Simulation summary

With GW (G₀W₀@r²SCAN), we obtain for AgIn2S3I (space group Cm) (start: r²SCAN) a theoretical band gap of 1.94 eV.
Calculations on rhombohedral LiBiSe2 (space group R-3m) with DD-r²SCANH with spin-orbit coupling yield a theoretical band gap of 0.97 eV.
With DD-r²SCANH with spin-orbit coupling, we obtain for rhombohedral TlYTe2 (space group R-3m) a theoretical band gap of 1.14 eV.
Calculations on chalcopyrite CuAlSe2 with HSE06 yield a theoretical band gap of 2.28 eV. In the lab, it shows a band gap of 2.6 eV.